EtOH adsorbate on bare TaC(100), molecular adsorption, coverage 0.78 nm⁻² by vdW-DF2 -> shortest bond from adsorbate O to surface Ta 2.38 Å